DFT results

HSEsol predicts that a neutral B interstitial in MnFe5Co6 in Immm (24-atom cell) has an electronic density of states near the Fermi level (within about 0.4 eV) of 0.151 states/eV per atom, a spin polarisation of the electronic states near the Fermi level of 49.41 %, a total magnetization of the cell of 58.83 μB and a maximum site-projected spin moment of 3.448 μB.
BEEF-vdW predicts that substitutional Ru on the Rh site (Ru(Rh)) in HfRh2Ga in I4/mmm (site fraction 1/16) has an electronic density of states near the Fermi level (within about 0.4 eV) of 0.299 states/eV per atom.
MACE-MPA-0 (machine-learned potential) gives the (11-20) surface of HfTi3Bi2P2 in P3m1 (film thickness 7.3 Å) a surface energy of 1.32 J m⁻².
r²SCAN+D3(BJ)-ATM gives the (100) surface of La2Y2Ge2O in I4/mmm (film thickness 9.1 Å) a work function Φ of 3.00 eV.
r²SCAN predicts that a neutral Mg-on-Zr antisite defect (Mg(Zr)) (6-fold site) in MgZr3C2 in P63/mmc (36-atom supercell) has an average displacement of first-nearest-neighbor atoms away from the defect site of 0.059 angstrom and a largest displacement magnitude among host-lattice atoms of 0.059 angstrom.
r²SCAN+rVV10 predicts that substitutional Cd on the Lu site (Cd(Lu)) in LuCuPbSe3 in Cmcm (site fraction 1/6) (remark: doubtful: it includes the strain energy of another functional's geometry) has a ΔE_sub of 4.50 eV.
r²SCAN predicts that MgHgZn4Te6 in P3m1 has an a of 4.400 angstrom and a c of 21.86 angstrom.
HSE gives the (101) surface of Nb5Ga3 in I4/mcm (6.8 Å film) an electronic density of states near the Fermi level (within about 0.2 eV) of 0.573 states/eV per atom.